Calculations on coesite (SiO2) with DFT-PBEsol yield a shortest interatomic distance involving Si of 1.616 Å. Calculations on monoclinic SiC in Cm, monoclinic with DFT-PBEsol yield a shortest interatomic distance involving Si of 1.844 Å. Calculations on monoclinic SiS2 in P21/c, monoclinic with PBE+D3(BJ) yield a shortest interatomic distance involving Si of 2.134 Å.